First-principles data

low-density amorphous InGaZnO₄ (5.24 g/cm³), O atom (bonded to 1 In, 1 Ga and 1 Zn; to 1 In, 1 Ga and 2 Zn without the defect; 2.16 Å from the defect) at an O vacancy (charge 0; the missing O was bonded to 2 In and 1 Ga; nearest metals In at 1.7 Å, In at 1.8 Å, Ga at 2.2 Å, Ga at 2.9 Å and In at 3.4 Å); DFT (r2SCAN) (remark: such values missed their lab check; a learned potential made the glass; the sign means little, as η is near 1); ¹⁷O NMR quadrupolar coupling parameter C_Q -3.29 MHz; EFG asymmetry parameter η 0.93